Simulation summary

orthorhombic BaCO3(001)/4H SiC(0001)A junction by r2SCAN+rVV10 with HSE06 band edges => valence offset (film less substrate) -3.90 eV, conduction offset (film less substrate) -0.776 eV
tetragonal AgTcO4(001)/cubic HfO2(110) junction by r2SCAN+rVV10 with HSE06 band edges => valence offset (film less substrate) -0.588 eV, conduction offset (film less substrate) -3.50 eV
cubic MgAl2O4(110)/cubic GaP(110) junction by r2SCAN+rVV10 with HSE06 band edges => valence offset (film less substrate) -3.47 eV, conduction offset (film less substrate) 1.59 eV
cubic Ar(100)/tetragonal WO3(001) junction by r2SCAN+rVV10 with HSE06 band edges => valence offset (film less substrate) -2.50 eV, conduction offset (film less substrate) 6.25 eV
cubic AgBr(100)/orthorhombic BaNb2O6(021) junction, coincidence cell 2 by r2SCAN+rVV10 with HSE06 band edges => valence offset (film less substrate) 1.51 eV, conduction offset (film less substrate) -0.888 eV
cubic ZrO2(110)/cubic Y2O3(110) junction by r2SCAN+rVV10 with HSE06 band edges => valence offset (film less substrate) 0.610 eV, conduction offset (film less substrate) -0.0733 eV
SiO2(001) [P4_12_12]/rhombohedral InSe(0001) junction by r2SCAN+rVV10 with HSE06 band edges => valence offset (film less substrate) -3.22 eV, conduction offset (film less substrate) 3.22 eV
F-43m CdTe(100) on I-42d CuInTe2(001), fit 2 by r2SCAN+rVV10 with HSE06 band edges => valence offset (film less substrate) -0.567 eV, conduction offset (film less substrate) -0.107 eV
trigonal CaI2(0001)/rhombohedral Ca2AsI(10-11) junction, coincidence cell 2 by r2SCAN+rVV10 with HSE06 band edges => valence offset (film less substrate) -2.81 eV, conduction offset (film less substrate) -0.633 eV
Fm-3m K2O(110) on I4/mmm Ca4As2O(001), fit 2 by r2SCAN+rVV10 with HSE06 band edges => valence offset (film less substrate) -1.83 eV, conduction offset (film less substrate) -0.472 eV
R-3c Al2O3(01-12) on Immm CsO(011), fit 2 by r2SCAN+rVV10 with HSE06 band edges => valence offset (film less substrate) -5.45 eV, conduction offset (film less substrate) -0.485 eV
cubic InAs(110)/orthorhombic LaYO3(100) junction, coincidence cell 2 by r2SCAN+rVV10 with HSE06 band edges => valence offset (film less substrate) 2.36 eV, conduction offset (film less substrate) -3.71 eV